Calculated properties

formula	case	theory	remark	ionisation energy (mean of both faces) [eV]	electron affinity (mean of both faces) [eV]	computed band gap (counting any surface states) [eV]
substrate-free HfO$_2$ film 2 cation layers thick, cut parallel to the (010) plane of the antipolar Pbca crystal	Miller indices referred to a 10.0 × 5.2 × 5.0 Å cell, clean surface	r2SCAN+rVV10	not checked against measurements; the film left that phase as it relaxed, and what it became depends on the search; the k-mesh can miss a band edge	8.37	3.86	4.51